Simulation summary

A copper dopant on a zinc site neighboring a nitrogen dopant on an oxygen site (Cu_Zn–N_O) in wurtzite ZnO (space group P63mc) (charge +2, spin 1, about Cs symmetry, nucleus: Zn with 3 O at 1.95 Å and 1 N at 2.13 Å, 2.13 Å from the atom with the most spin) was studied in DD-PBE0 on HSE06 geometries, where its quadrupole coupling constant of ⁶⁷Zn equals 32.9 MHz and its net unpaired spin inside the atomic Voronoi polyhedron equals 0.022 electrons.
Within PBEsol on HSE06 geometries, a silicon dopant on a gallium site neighboring a missing indium atom (Si_Ga–v_In) in ZnGaInO4 (space group P2/m) (Ga and Zn ordered in rows, charge -1, spin 1/2, on the In site with 6 O at a mean 2.19 Å, about C1 symmetry, nucleus: Zn with 5 O at 1.96 to 2.18 Å, 2.02 Å from the atom with the most spin) is found to have a quadrupole coupling constant of ⁶⁷Zn of 7.49 MHz and a net unpaired spin inside the atomic Voronoi polyhedron of 0.030 electrons.